DFT results

Ag3Cu (P4/nmm)
functional: r2SCAN+SOC
near-Fermi-level density of states (DOS, window half-width ≈ 0.4 eV): 0.277 states/eV per atom

α-Ti3C2Si, substitutional Gd impurity at the Ti site (6-fold site), 1/24 substitution
functional: DFT (r2SCAN)
near-Fermi-level density of states (DOS, window half-width ≈ 0.4 eV): 0.301 states/eV per atom
spin polarization near EF: -0.57 %
net spin magnetisation per cell: 7.011 Bohr magnetons
largest local magnetic moment (spin contribution): 6.882 Bohr magnetons

Mg2Rh5ZnB2 (P4/mbm)
functional: r2SCAN+SOC
near-Fermi-level density of states (DOS, window half-width ≈ 0.4 eV): 0.317 states/eV per atom

AuIn2 (Fm-3m), Ni substituting for In, 1 in 16
functional: r2SCAN+rVV10
near-Fermi-level density of states (DOS, window half-width ≈ 0.4 eV): 0.404 states/eV per atom

Mg4Pd5Bi4 (R3m)
functional: HISS
near-Fermi-level density of states (DOS, window half-width ≈ 0.4 eV): 0.288 states/eV per atom

VNi5In (P4/mmm), substitutional Zn impurity at the Ni site (10-fold site), 1/20 substitution
functional: hybrid DFT (HSE06)
near-Fermi-level density of states (DOS, window half-width ≈ 0.4 eV): 0.499 states/eV per atom

Sr3Nb2O7 (I4/mmm), neutral O vacancy (site 1 of 3), periodic cell with 24 atoms
functional: hybrid DFT (HSE06)
near-Fermi-level density of states (DOS, window half-width ≈ 0.4 eV): 0.376 states/eV per atom

Cr6Rh5Pt (Immm)
functional: DFT (r2SCAN)
near-Fermi-level density of states (DOS, window half-width ≈ 0.4 eV): 1.030 states/eV per atom
spin polarization near EF: 20.72 %
largest local magnetic moment (spin contribution): 2.502 Bohr magnetons

MgSc14Hf (P4/mmm), neutral Sc vacancy (site 5 of 5), 32-atom cell
functional: HSEsol
near-Fermi-level density of states (DOS, window half-width ≈ 0.4 eV): 1.205 states/eV per atom

Nb2W2Se7Te (P1), substitutional As impurity at the Se site (site 3 of 7), 1/14 substitution
functional: HSE06+D3(BJ)
remark: doubtful: the cells may differ in a second way, such as a distortion that only some of them made, so their differences needn't come from the stated change
near-Fermi-level density of states (DOS, window half-width ≈ 0.4 eV): 0.300 states/eV per atom

InAl8 (I4/mmm), neutral In-on-Al antisite (next to 10 Al and 2 In), periodic cell with 27 atoms
functional: r2SCAN+SOC
remark: doubtful
near-Fermi-level density of states (DOS, window half-width ≈ 0.4 eV): 0.418 states/eV per atom

Sc2Ti2BiSb (I4mm), Si substituting for Sb, 1 in 5
functional: DFT (LDA)
near-Fermi-level density of states (DOS, window half-width ≈ 0.4 eV): 1.170 states/eV per atom

HfZr4NbN6 (P3m1), substitutional P impurity at the N site (site 6 of 6), 1/18 substitution
functional: TM
near-Fermi-level density of states (DOS, window half-width ≈ 0.4 eV): 0.341 states/eV per atom

TiPdTe4 (P-3m1)
functional: hybrid DFT (HSE06)
near-Fermi-level density of states (DOS, window half-width ≈ 0.4 eV): 0.416 states/eV per atom

TaWCr4 (F-43m), neutral Ta vacancy, periodic cell with 24 atoms
functional: DFT (r2SCAN)
near-Fermi-level density of states (DOS, window half-width ≈ 0.4 eV): 0.852 states/eV per atom

Pt2CuAl (P4/mmm), substitutional Mn impurity at the Pt site, 1/16 substitution
functional: r2SCAN+rVV10
near-Fermi-level density of states (DOS, window half-width ≈ 0.4 eV): 0.235 states/eV per atom
spin polarization near EF: -18.10 %
net spin magnetisation per cell: 4.237 Bohr magnetons
largest local magnetic moment (spin contribution): 3.956 Bohr magnetons